[HISS] m-HfO₂, Niᵢ, spin magnetic moments of 1 and 0 μB in charge states +1 and 0, respectively (remark: a lower electronic state was found; such values missed their lab check): optical ionization energy (vertical) for electron detrapping from charge 0 = 2.96 eV